According to DD-r2SCANH with spin-orbit coupling, AcNbO4 (space group I4_1/a, No. 88) has a DD-r²SCANH direct–fundamental gap difference Eg,dir − Eg of 0.10 eV. According to DD-r2SCANH, K2LiScP2 (space group Ibam, No. 72) has a DD-r²SCANH direct–fundamental gap difference Eg,dir − Eg of 0.02 eV. According to DD-r2SCANH with spin-orbit coupling, potassium thioarsenate (K3AsS4) (space group Pnma, No. 62) has a DD-r²SCANH direct–fundamental gap difference Eg,dir − Eg of 0.00 eV. According to DD-r2SCANH with spin-orbit coupling, Rb2Pb2O3 (space group R-3m, No. 166) has a DD-r²SCANH direct–fundamental gap difference Eg,dir − Eg of 0.00 eV. At the DD-r2SCANH with spin-orbit coupling level, LaCoH6 (space group R-3m) shows a DD-r²SCANH direct–fundamental gap difference Eg,dir − Eg of 0.25 eV. According to DD-r2SCANH with spin-orbit coupling, indium(I) chloride (InCl) (space group Fm-3m, No. 225) has a DD-r²SCANH direct–fundamental gap difference Eg,dir − Eg of 0.00 eV. At the DD-r2SCANH with spin-orbit coupling level, NaCl-type cesium fluoride shows a DD-r²SCANH direct–fundamental gap difference Eg,dir − Eg of 0.14 eV. According to DD-r2SCANH with spin-orbit coupling, Cs2PbO3 (space group Cmcm, No. 63) has a DD-r²SCANH direct–fundamental gap difference Eg,dir − Eg of 0.00 eV. According to DD-r2SCANH with spin-orbit coupling, KNbS2 (space group P63/mmc) has a DD-r²SCANH direct–fundamental gap difference Eg,dir − Eg of 0.37 eV. According to DD-r2SCANH, Na2CoH5 (space group P4/mmm, No. 123) has a DD-r²SCANH direct–fundamental gap difference Eg,dir − Eg of 0.09 eV. At the DD-r2SCANH with spin-orbit coupling level, ThSeS (space group Pnma, No. 62) shows a DD-r²SCANH direct–fundamental gap difference Eg,dir − Eg of 0.00 eV. At the DD-r2SCANH with spin-orbit coupling level, Sr2LuSbO6 (space group I4/m, No. 87) shows a DD-r²SCANH direct–fundamental gap difference Eg,dir − Eg of 0.06 eV. At the DD-r2SCANH level, Li2BeF4 (space group P63) shows a DD-r²SCANH direct–fundamental gap difference Eg,dir − Eg of 0.06 eV. According to DD-r2SCANH with spin-orbit coupling, Na3YP6O18 (space group P312, No. 149) has a DD-r²SCANH direct–fundamental gap difference Eg,dir − Eg of 0.19 eV. At the DD-r2SCANH with spin-orbit coupling level, SrWO4 (space group I41/amd) shows a DD-r²SCANH direct–fundamental gap difference Eg,dir − Eg of 0.00 eV. At the DD-r2SCANH with spin-orbit coupling level, Na2Ta3Cl9 (space group C2/m, No. 12) shows a DD-r²SCANH direct–fundamental gap difference Eg,dir − Eg of 0.04 eV. According to DD-r2SCANH, lithium metatitanate (Li2TiO3) (space group Immm, No. 71) has a DD-r²SCANH direct–fundamental gap difference Eg,dir − Eg of 0.26 eV. According to DD-r2SCANH, aluminum phosphate (AlPO4) (space group Cc, No. 9) has a DD-r²SCANH direct–fundamental gap difference Eg,dir − Eg of 0.00 eV. According to DD-r2SCANH with spin-orbit coupling, RbLiHfF6 (space group F-43m, No. 216) has a DD-r²SCANH direct–fundamental gap difference Eg,dir − Eg of 0.00 eV. According to DD-r2SCANH with spin-orbit coupling, rubidium lutetium double phosphate (Rb3Lu(PO4)2) (space group P-3m1, No. 164) has a DD-r²SCANH direct–fundamental gap difference Eg,dir − Eg of 0.19 eV. According to DD-r2SCANH with spin-orbit coupling, stolzite (lead tungstate) has a DD-r²SCANH direct–fundamental gap difference Eg,dir − Eg of 0.12 eV. At the DD-r2SCANH with spin-orbit coupling level, K2Cd(N3)4 (space group C222, No. 21) shows a DD-r²SCANH direct–fundamental gap difference Eg,dir − Eg of 0.03 eV. At the DD-r2SCANH with spin-orbit coupling level, rubidium perrhenate (RbReO4) (space group I4_1/a, No. 88) shows a DD-r²SCANH direct–fundamental gap difference Eg,dir − Eg of 0.00 eV. At the DD-r2SCANH with spin-orbit coupling level, ordered Sc0.25Ga0.75N (space group Pm-3m, No. 221) shows a DD-r²SCANH direct–fundamental gap difference Eg,dir − Eg of 0.00 eV. At the DD-r2SCANH with spin-orbit coupling level, zircon-type hafnium silicate shows a DD-r²SCANH direct–fundamental gap difference Eg,dir − Eg of 0.41 eV. At the DD-r2SCANH with spin-orbit coupling level, NaScSe2 (space group Cmmm, No. 65) shows a DD-r²SCANH direct–fundamental gap difference Eg,dir − Eg of 0.31 eV. According to DD-r2SCANH with spin-orbit coupling, Sr3Sc2O5Se (space group P4/mmm, No. 123) has a DD-r²SCANH direct–fundamental gap difference Eg,dir − Eg of 0.00 eV. At the DD-r2SCANH level, K2LiAlP2 (space group Ibam, No. 72) shows a DD-r²SCANH direct–fundamental gap difference Eg,dir − Eg of 0.37 eV. According to DD-r2SCANH with spin-orbit coupling, HfSeBr2 (space group C2/m) has a DD-r²SCANH direct–fundamental gap difference Eg,dir − Eg of 0.16 eV. According to DD-r2SCANH with spin-orbit coupling, Y2Te4O11 (space group C2/c) has a DD-r²SCANH direct–fundamental gap difference Eg,dir − Eg of 0.08 eV. According to DD-r2SCANH, MgBeO2 (space group Pna21) has a DD-r²SCANH direct–fundamental gap difference Eg,dir − Eg of 0.00 eV. At the DD-r2SCANH level, calcium borohydride (Ca(BH4)2) (space group P3_121, No. 152) shows a DD-r²SCANH direct–fundamental gap difference Eg,dir − Eg of 0.03 eV.